Calculated properties

Task: estimate the r²SCAN on r²SCAN+rVV10 geometries result for a surface As atom (bonded to 3 Ga, and to Ga of the adsorbate; 0.2 Å below the adsorbate-free surface's top heavy atom) beside intact adsorbed GaEt3 on clean (110) surface of GaAs (coverage 0.74 per nm²) (remark: at best metastable, as a reacted form is lower).
Answer: ground-state Bader charge of As -0.72 e and Bader charge of As with the core hole (hole charge included) -0.76 e